Calculated properties

[HSE06] CuGaSTe (I2_12_12_1): energy of formation = -0.51 eV/atom
[HSE06] potassium thorium antimonide (K2ThSb2) (P-3m1): energy of formation = -0.69 eV/atom